crystal & space group & case & method & remark & result \\
\hline
Mo(NH$_{3}$)(PF$_{3}$)* dissociation to Mo(NH$_{3}$)* + PF$_{3}$* on β-Mo$_{2}$N(001) (Mo/N termination) & - & - & RPBE//rev-vdW-DF2 & this method puts whole depositions too far uphill & ΔE$_{r}$ (each adsorbed species calculated separately) -0.07 eV \\
polar Pca2₁ phase of HfO$_{2}$ with 6.25 cat.% Y and compensating vacancies on 1.56% of O sites & - & biaxially strained (0%) (001) film, single Hf$_{30}$Y$_{2}$O$_{63}$ SQS, coherent polarization reversal, O-crossing path through Pbcm (cation planes traversed) & HSE06 on r2SCAN+rVV10 geometries & not checked against measurements & ferroelectric switching barrier 194.0 meV per formula unit \\
polar Pca2₁ phase of Hf$_{0.75}$Zr$_{0.25}$O$_{2}$ with 6.25 cat.% Gd and compensating vacancies on 1.56% of O sites & - & fully relaxed Hf$_{23}$Zr$_{7}$Gd$_{2}$O$_{63}$ supercell, one special quasi-random structure & HSE06 on r2SCAN+rVV10 geometries & not checked against measurements; 4f levels left out & calculated electronic band gap (counting any defect levels) 4.93 eV \\
low-density amorphous InGaZnO$_{4}$ (5.53 g/cm³) & - & Ga atom (bonded to 4 O; 3.93 Å from the defect) at an O vacancy holding one H (charge -1; as H on metal; the missing O was bonded to 3 In and 1 Zn; nearest metals Zn at 2.1 Å, In at 2.3 Å, In at 2.5 Å, In at 2.5 Å and In at 2.8 Å) & LAK on r2SCAN geometries & such values missed their lab check; a learned potential made the glass; it may ionize in a larger cell; metals trap two of the electrons, and in HSE06 such forms are almost never as stable as charge +1; the sign means little, as η is near 1 & ⁷¹Ga quadrupolar coupling constant C_Q -8.7 MHz \\
a-SiO$_{2}$ surface with OH coverage of 4.1 nm⁻² & - & etch step (*O)SiF3 + Cl2(g) → *OCl + SiClF3(g) (Cl2 breaking the last Si-O back bond; once the site has reacted with 2 HF), scission of the 1.60 Å bond at the Si with starting bonds Si-F 1.56, 1.57, 1.57 Å and Si-O 1.60 Å, in-plane cell area 1.45 nm² & RPBE//r2SCAN+rVV10 & not checked against measurements; one patch of a glass that a learned potential made; one site of one small amorphous model; the surface is metastable, as it has a lower form & energy of adsorption before reaction (negative = favourable) 0.13 eV; ΔE (separated reactants → separated products) 1.17 eV; energy of reaction for the most favourable site examined, with reactants and products at infinite separation 1.14 eV; energy of the adsorbed products relative to the separated reactants 1.70 eV; desorption energy E$_{des}$ of the volatile product -0.53 eV \\
CoAl & Pm-3m & in shear on (001) along [100], other stresses relaxed & DFT-r2SCAN & run without spin, though a magnetic state lies lower at the highest stress & true stress in shear at 1.4% strain 2.31 GPa; true stress in shear at 3.5% strain 5.75 GPa; true stress in shear at 7% strain 11.3 GPa; true stress in shear at 10.5% strain 16.5 GPa; true stress in shear at 14% strain 21.1 GPa; true stress in shear at 17.5% strain 25.0 GPa \\
a single Sb adatom on Co(0001) & - & unreacted with the surface & RPBE & the same calculation in r2SCAN+rVV10 missed its lab check & energy gain on adsorption of an isolated atom, E(slab) + E(free atom) − E(adatom/slab) 3.26 eV \\
the reaction SiI2CH2CHCH2* → SiICH2CHCH2* + I* on Co/Si-terminated CoSi2(110) & - & - & harmonic transition-state theory on r2SCAN+rVV10//rev-vdW-DF2 & the same calculation in rev-vdW-DF2 missed its lab check on barriers & log10 of the rate constant of the forward reaction in s⁻¹ at 200 °C 11.6; log10 of the rate constant of the forward reaction in s⁻¹ at 300 °C 11.8; log10 of the rate constant of the forward reaction in s⁻¹ at 400 °C 11.9 \\
Al3Hf & I4/mmm & free-standing 2.88 nm thick (001) film, D022 structure, 13 atomic layers, both faces Al-terminated & PBEsol on rescaled r2SCAN geometries & this method missed its lab check on elements' work functions & work function Φ 4.30 eV \\
dangling bond on a Ga atom bonded to three N, with Cl added, near the interface of SiO$_{2}$ on GaN(1-100) & - & 0.6 Å from interface 1 on the GaN side & DFT-HSE06 & one site in one model; the site was built around H, so may be tight; a lower structure may be missing; the passivant also bonds to other atoms; its depth differs with its charge; not checked against measurements & E$_{b}$ vs. free Cl atom (E$_{F}$ = E$_{V}$ of GaN, positive when bound) 0.51 eV \\
ferroelectric orthorhombic HfO$_{2}$ & - & Sr–Sr complex (SrHf–SrHf), charge 0, spin 1, about C1 symmetry, nucleus: Sr with 8 O at 2.32 to 3.02 Å, part of the defect, 2.32 Å from the atom with the most spin & r2SCAN on HSE06 geometries & the electron may be partly the host's own; the isotropic part lacks core polarization & ⁸⁷Sr Fermi contact constant a -14.4 MHz; dipolar hyperfine coupling constant T of ⁸⁷Sr (A∥ = a$_{iso}$ + 2T) -3.46 MHz \\
a shorted capacitor of polar (Pca21) ZrO2 (001) between Mo(110) electrodes & - & 8 cation planes thick, bcc Mo strained to fit the film, abrupt single-domain model, polarization counted from cubic fluorite, with 1/2 O removed and 1/2 F added for each outermost cation at its top interface, polarized away from the top interface, planes counted from the interface that the polarization points away from & r2SCAN+rVV10 & not checked against measurements & out-of-plane polar displacement of cations relative to anions in cation layer 2 0.27 angstrom; out-of-plane polar displacement of cations relative to anions in cation layer 3 0.28 angstrom; out-of-plane polar displacement of cations relative to anions in cation layer 4 0.29 angstrom; out-of-plane polar displacement of cations relative to anions in cation layer 5 0.29 angstrom; out-of-plane polar displacement of cations relative to anions in cation layer 6 0.29 angstrom; out-of-plane polar displacement of cations relative to anions in cation layer 7 0.29 angstrom \\
hydroxylated anatase TiO$_{2}$(001) surface (4.7 terminal OH/nm²) & - & C atom (bonded to 3 H and C) of intact adsorbed BuOH, θ = 0.78 nm⁻² & HSE06 ΔSCF on r2SCAN+rVV10 geometries & not checked against measurements; the real surface's full reconstruction is left out & core-level C 1s binding-energy shift (relative to C bonded to 3 H and C in gaseous BuOH) -0.25 eV \\
amorphous mixed oxide of indium, gallium and zinc in the atomic proportions 3:1:1 & - & O atom (of a hydroxyl; neighbours Ga at 1.93 Å (which has 4 O), Zn at 2.08 Å (5 O), In at 2.22 Å (6 O); H at 1.015 Å; 1.01 Å from the defect) at interstitial H (charge -1; as a hydroxyl; nearest metals Ga at 2.4 Å, Zn at 2.5 Å, In at 2.6 Å, In at 2.8 Å and In at 2.9 Å) & r2SCAN ΔSCF & a learned potential made the glass; it may ionize in a larger cell; metals trap two of the electrons, and in HSE06 such forms are almost never as stable as charge +1; includes a lasting rearrangement of the glass; without the cell's charged background, about 0.2 eV higher per unit of positive charge & oxygen 1s core-level binding energy minus its mean value in the film without defects 2.00 eV \\
amorphous indium gallium oxide with an atomic In:Ga ratio of 1:1 & - & O atom (neighbours Ga at 1.83 Å (which has 4 O), Ga at 1.86 Å (5 O), Ga at 2.05 Å (5 O); H at 2.28 Å; 2.28 Å from the defect) at interstitial H (charge -1; as H on metal; nearest metals Ga at 1.5 Å, Ga at 1.7 Å, Ga at 2.9 Å, In at 3.0 Å and In at 3.3 Å) & HSE06 on r2SCAN geometries & such values missed their lab check; a learned potential made the glass; usually not the lowest form at this charge & electric quadrupole coupling constant C_Q of the O-17 nucleus 6.03 MHz; electric field gradient asymmetry parameter 0.49 \\
amorphous In-Zn oxide (In:Zn = 1:1) & - & O atom (neighbours Zn at 1.84 Å (which has 4 O), Zn at 1.86 Å (4 O), In at 2.05 Å (5 O); 3.91 Å from the defect) at interstitial H (charge -1; as H on metal; nearest metals Zn at 1.6 Å, In at 2.0 Å, Zn at 2.4 Å, Zn at 2.7 Å and Zn at 3.1 Å) & HSE06 on r2SCAN geometries & such values missed their lab check; a learned potential made the glass; usually not the lowest form at this charge; includes a lasting rearrangement of the glass & electric quadrupole coupling constant C_Q of the O-17 nucleus 4.83 MHz; electric field gradient asymmetry parameter 0.57 \\
Al-N cleavage by aqueous acetic acid in an Al(OH)$_{2}$(H$_{2}$O)-NHAl(OH)$_{2}$(H$_{2}$O) cluster representing AlN & - & 3 additional explicit H₂O, etchant at 1 mol L⁻¹, path starting with binding of the new group at the metal center & ωB97M-V/C-PCM//B3LYP-D4 & this method missed its lab check; includes the metal's uptake of water; the metal may hold too few waters; forms with a further bridge, which can be much lower, were left out & G(reactant complex) − G(separated reactants) at 25 °C -22.3 kJ/mol; ΔG at 25 °C from the separated reactants to the first transition state (Al–O bond formation with hydrogen transfer) -8.3 kJ/mol; G(intermediate) − G(separated reactants) at 25 °C (bond intact, new non-aqua ligand on the metal) -37.5 kJ/mol; Gibbs energy ΔG of the post-reactive complex relative to the reactants at infinite separation (25 °C) -80.4 kJ/mol \\
the gas-phase ligand exchange MoCl5 + Al(N(CH3)2)3 → Mo(N(CH3)2)Cl4 + Al(N(CH3)2)2Cl & - & - & PW6B95-D3(BJ)//ωB97X-D3(BJ) & not checked against measurements & enthalpy change of the reaction at 298 K -119.3 kJ/mol \\
zinc blende ZnS & F-43m & P substitutional on S (PS), q = -1, point group T$_{d}$ & RPBE at r2SCAN's lattice & - & ⟨d(P–Zn)⟩ (defect P, 4 neighbors, 64-site cell, 1 k-point) 2.264 angstrom \\
α-quartz GeO$_{2}$ & P3$_{1}$21 & P–Hf complex (PGe–HfGe), charge 0, spin 1/2, about C1 symmetry, nucleus: O with 1 P at 1.53 Å and 1 Hf at 2.23 Å, 2.63 Å from the atom with the most spin & PBEsol on HSE06 geometries & this charge is never the stable one & ¹⁷O hyperfine coupling (A$_{xx}$ + A$_{yy}$ + A$_{zz}$)/3 -110 MHz; ¹⁷O anisotropic HFCC A$_{aniso}$ (A∥ = A$_{iso}$ + 2A_aniso) -10.6 MHz; C$_{Q}$(¹⁷O) -4.02 MHz; Voronoi spin population of the atom 0.098 electrons \\
gaseous BCl2I & - & name: dichloroiodoborane & binary-encounter-Bethe (BEB) theory on G0W0 levels//ωB97X-D3(BJ) & not checked against measurements & σ$_{ion}$ (total, electron impact, 100 eV) 12.7 Å²; σ$_{ion}$ (total, electron impact, 200 eV) 9.56 Å²; σ$_{ion}$ (total, electron impact, 500 eV) 5.36 Å²; σ$_{ion}$ (total, electron impact, 1000 eV) 3.19 Å² \\
cubic C1 Zr1 & Fm-3m & vacancy-mediated migration of Ti, replacing zirconium, with a zirconium-site vacancy as its partner & optB86b-vdW on r2SCAN geometries & not checked against measurements; a lower path may be missing; activation energies built on it missed their lab check & migration energy for three-dimensional diffusion 5.15 eV; energy of the highest solute–vacancy exchange transition state above the lowest-energy solute–vacancy pair 4.78 eV \\
RhSi & Pnma & Sc on Si's site & DFT-r2SCAN & - & Bader charge on Sc 1.55 e; Sc site moment, m(Sc) 0 μ_B; trace of the relaxation volume tensor 8.2 Å3; shortest Sc-Rh interatomic distance 2.54 angstrom; shortest Sc-Si interatomic distance 2.79 angstrom \\
zinc blende GaP & - & H in an interstitial position ($\mathrm{H_{i}}$), defect charge +1, point group C3v & DFT-r2SCAN & - & bond length r(H–P) at the defect centre (64-site cell, one-point Brillouin-zone sampling) 1.417 angstrom; net μ$_{spin}$ 0 μ_B \\